Calculated properties

r²SCAN+rVV10 gives Mg(HF)2(BF4)2 [#14] a calculated density of 2.47 g/cm3, a decomposition energy (negative if stable) of 5 meV per atom and a cohesive energy of the solid of 4.74 eV atom⁻¹. r2SCAN gives La2AgNiO5 [#127] a calculated density of 6.65 g/cm3, a decomposition energy (negative if stable) of 200 meV per atom and a cohesive energy of the solid of 5.53 eV atom⁻¹. r2SCAN gives Be2NH [#33] a calculated density of 1.82 g/cm3, a decomposition energy (negative if stable) of 164 meV per atom and a cohesive energy of the solid of 4.31 eV atom⁻¹. r²SCAN+rVV10 predicts that LiTlHgSe2 [#131] has a calculated density of 7.61 g/cm3 and a cohesive energy of the solid of 2.66 eV atom⁻¹. r2SCAN gives Lu2HfO5 [#2] a calculated density of 9.88 g/cm3, a decomposition energy (negative if stable) of 32 meV per atom and a cohesive energy of the solid of 7.48 eV atom⁻¹. r2SCAN predicts that RhIr3B4 [#194] has a calculated density of 14.50 g/cm3, a decomposition energy (negative if stable) of 21 meV per atom, a cohesive energy of the solid of 6.73 eV atom⁻¹ and a density of states at the Fermi energy of 0.14 per eV per atom. r²SCAN+U predicts that KY2NiO5 [Immm] has a calculated density of 5.00 g/cm3, a decomposition energy (negative if stable) of 34 meV per atom and a density of states at the Fermi energy of 0.28 per eV per atom. PBE predicts that Mg2Nb4O7 [#123] has a calculated density of 5.81 g/cm3, a decomposition energy (negative if stable) of 124 meV per atom, a cohesive energy of the solid of 6.33 eV atom⁻¹ and a density of states at the Fermi energy of 0.18 per eV per atom.